DFT results

rev-vdW-DF2 gives the band of the umbrella of CH3 bonded to Ir (one mode per cell) at the reacting site before the step Me* → CH2* + H* (earlier: Me is adsorbed alone) on bare Ir(111) surface (supercell cross-section 1.0 nm²) (remark: not checked against measurements) an out-of-plane IR intensity per cell of 0.0 km/mol.

DFT (PBEsol) gives the band of the bend of OH bonded to Zr (2 modes per cell) at the reacting site before the step Zr-O-H* + Hf(NMe2)4 → Zr-O-Hf(NMe2)3* + HNMe2 (earlier: ZrCl4 binds at O-H and loses Cl as HCl, then H2O replaces the grafted group's Cl with OH, releasing HCl (three times)) on low-cristobalite SiO2(101) (single-silanol coverage: 4.9 nm⁻²) (supercell cross-section 1.6 nm²) (remark: not checked against measurements; less sure, as it couples to atoms that were held) an out-of-plane IR intensity per cell of 3.9 km/mol.

rev-vdW-DF2 gives the band of the rock of CH3 bonded to Si (the 3rd highest in wavenumber of 3 such; one mode per cell) at the reacting site after the step N-H* + SiMe3(NMe2) → N-SiMe3* + HNMe2 on GaN(10-10), with one NH2 on each top Ga and one H on each top N (1.0 nm² cell) (remark: not checked against measurements; the product may have lower forms) an out-of-plane IR intensity per cell of 0.5 km/mol.

DFT (PBEsol) predicts that the band of the antisymmetric Mo-N stretch of NH2 bonded to two Mo (2 modes per cell) at the reacting site after the step N2H4 → NH2* + NH2* (N2H4 dissociates at its N-N bond) on bare Mo(110) surface (supercell cross-section 1.1 nm²) (remark: not checked against measurements; the product may have lower forms) has an out-of-plane IR intensity per cell of 0.0 km/mol.